DFT results

According to HSE06, Li$_{4}$TaBiNb$_{2}$O$_{12}$ [#146] (remark: doubtful: it includes the strain energy of another functional's geometry) has an energy of mixing from Li2TaNbO6 and Li2BiNbO6 in the R3 structure of 1.432 meV/atom.